DFT results

Q: What does PBEsol ΔSCF on r2SCAN geometries give for nitrogen on a lattice site complexed with tin on a lattice site in Si (charge -1, atom: Si with 1 N at 1.84 Å and 3 Si at 2.36 to 2.43 Å, 1.8 Å from the defect) (remark: such values missed their lab check; one k-point can split like atoms by about 0.3 eV; the frozen core may make Si's shifts 10 to 20% too large)?
A: The ΔBE(Si 2p) vs. defect-free bulk is 0.56 eV.

Task: estimate the r2SCAN ΔSCF on HSE06 geometries result for a Si atom (bonded to 4 O at 1.60 to 1.61 Å; 4.0 Å into the amorphous SiO2 from the interface) in a stack of nitrided SiO2/Si(001) (remark: atoms' shifts narrowly missed their lab check; one small model of the interface; the frozen core made Si's shifts 12% too large in test molecules; includes this model's interface dipole).
Answer: Si 2p CLS vs. mean BE inside the Si 3.90 eV

Task: estimate the HSE06 ΔSCF on r2SCAN geometries result for a rhodium substitutional on silicon in zinc-blende SiGe (an ordered alloy, charge -1, atom: Si with 4 Ge at 2.33 to 2.40 Å, 4.1 Å from the defect) (remark: such values missed their lab check; metastable, as the same atoms form a lower defect; one k-point can split like atoms by about 0.3 eV; the frozen core may make Si's shifts 10 to 20% too large).
Answer: ΔBE(Si 2p) vs. defect-free bulk -0.49 eV

Q: What does r2SCAN ΔSCF give for Ag on Si's site in β-Si3N4 (P63/m) (charge -3, atom: Si with 4 N at 1.62 to 1.77 Å, 3.0 Å from the defect) (remark: such values missed their lab check; the frozen core may make Si's shifts 10 to 20% too large)?
A: The ΔBE(Si 2p) vs. defect-free bulk is -2.14 eV, the initial-state Si 2p binding-energy shift with respect to the pristine crystal is -2.10 eV and the ΔEB(Si 2p) due to final-state effects (vs. the pristine host) is -0.04 eV.